DFT results

[r2SCAN] NaLiZnS2 [P3m1], +1.5% biaxial strain in the (0001) plane, other dimensions held: hole mass (harmonic mean over directions) = 0.793 m_e, energy relative to the unstrained cell = 3.198 meV/atom, mean in-plane stress, positive in tension = 1.814 GPa
[mTASK] Ag3P11 [Cm], -3% biaxial strain in the (001) plane: hole mass (harmonic mean over directions) = 0.333 m_e
[GLLB-SC] SrBiF5 [Immm]: hole mass (harmonic mean over directions) = 0.838 m_e
[rVV10] C6H12N2PdS4 [P-1], -3% biaxial strain in the (100) plane, other dimensions held: hole mass (harmonic mean over directions) = 2.147 m_e, energy relative to the unstrained cell = 2.909 meV/atom, mean in-plane stress, positive in tension = -1.595 GPa
[rev-vdW-DF2] hafnium trisulfide [P2_1/m], +3% uniaxial strain along [100], other dimensions held (remark: doubtful): hole mass (harmonic mean over directions) = 0.765 m_e
[r2SCAN] Lu8O8H7F [R3m], at 15 GPa: hole mass (harmonic mean over directions) = 1.267 m_e
[LDA] Cu4Zn2SiGeS8 [Amm2]: hole mass (harmonic mean over directions) = 0.376 m_e
[PBEsol] CsMnCoCl6 [P312] (remark: doubtful): hole mass (harmonic mean over directions) = 4.409 m_e
[r2SCAN+D3(BJ)-ATM] Si2HCl5 [P2_1/c], at 1 GPa: hole mass (harmonic mean over directions) = 2.500 m_e
[PBEsol] tetragonal zircon BVO, +0.8% biaxial strain in the (100) plane: hole mass (harmonic mean over directions) = 0.788 m_e, energy relative to the unstrained cell = 1.383 meV/atom, mean in-plane stress, positive in tension = 2.189 GPa
[GLLB-SC] beta-CuCNS [R3m], -0.8% uniaxial strain along [11-20]: hole mass (harmonic mean over directions) = 0.724 m_e
[r2SCAN] Mg4SiGe3P2As6 [P1], +1.5% uniaxial strain along [001], other dimensions held: hole mass (harmonic mean over directions) = 0.244 m_e, energy relative to the unstrained cell = 1.735 meV/atom, uniaxial stress, positive in tension = 1.617 GPa
[r2SCAN] Mg4SnSiO8 [P3m1], +1% uniaxial strain along [1-100]: hole mass (harmonic mean over directions) = 3.606 m_e, energy relative to the unstrained cell = 0.158 meV/atom, uniaxial stress, positive in tension = 0.527 GPa
[r2SCAN] InGa4N5 [Cm], at 3 GPa: hole mass (harmonic mean over directions) = 0.370 m_e
[LDA] hawleyite (cadmium sulphide), +1.5% shear strain between [110] and [001]: hole mass (harmonic mean over directions) = 0.262 m_e, energy relative to the unstrained cell = 0.453 meV/atom, shear stress = 0.404 GPa; vs expt.: unstrained CdS (phase not stated): hole mass = 0.8 m_e (weighted average)
[r2SCAN] Mg2Al2Se5 [P-3m1]: hole mass (harmonic mean over directions) = 0.697 m_e
[r2SCAN+D3(BJ)] Br [Cmce], at 4 GPa (remark: doubtful): hole mass (harmonic mean over directions) = 0.354 m_e
[r2SCAN+D3(BJ)] C5H5Cl3Ti [P2_1/m], at 0.5 GPa: hole mass (harmonic mean over directions) = 3.545 m_e
[TASK] B6NP5 [Pmm2], -1.5% biaxial strain in the (001) plane: hole mass (harmonic mean over directions) = 0.300 m_e, median energy of the optical transitions = 7.177 eV
[r2SCAN] SnGe2SiO8 [Cmmm], -1.6% uniaxial strain along [010]: hole mass (harmonic mean over directions) = 1.380 m_e, energy relative to the unstrained cell = 3.891 meV/atom, uniaxial stress, positive in tension = -7.888 GPa
[vdW-DF2] MgZn2Cl6 [C2/m] (remark: doubtful): hole mass (harmonic mean over directions) = 1.498 m_e
[r2SCAN] lanthanum phosphate [I4_1/a]: hole mass (harmonic mean over directions) = 2.618 m_e
[SG4] C18H8N4O2 [C2/m], at 1.5 GPa: hole mass (harmonic mean over directions) = 1.741 m_e
[PBEsol] Na2SnS2Te [Imm2] (remark: doubtful): hole mass (harmonic mean over directions) = 0.778 m_e
[PBEsol+D3] Zn2SSe [R3m], at 1.5 GPa: hole mass (harmonic mean over directions) = 0.297 m_e
[r2SCAN] cadmium pyroarsenate [P-1]: hole mass (harmonic mean over directions) = 1.722 m_e, median energy of the optical transitions = 9.637 eV
[r2SCAN] Sc3InGaN5 [Imm2], -4.5% biaxial strain in the (001) plane: hole mass (harmonic mean over directions) = 0.461 m_e, energy relative to the unstrained cell = 72.11 meV/atom, mean in-plane stress, positive in tension = -23.61 GPa
[PBEsol] Al3GaO4 [C2]: hole mass (harmonic mean over directions) = 1.056 m_e, median energy of the optical transitions = 6.466 eV
[r2SCAN] HfGe7N8O4 [Imm2] (remark: doubtful): hole mass (harmonic mean over directions) = 0.624 m_e
[r2SCAN] In3Al3P2As4 [P3m1], -1.5% biaxial strain in the (0001) plane: hole mass (harmonic mean over directions) = 0.220 m_e, energy relative to the unstrained cell = 5.355 meV/atom, mean in-plane stress, positive in tension = -2.346 GPa
[GLLB-SC] orthorhombic lead(II) chloride: hole mass (harmonic mean over directions) = 2.231 m_e
[rVV10] C16H10ZnN4O2 [P-1] (remark: doubtful): hole mass (harmonic mean over directions) = 2.681 m_e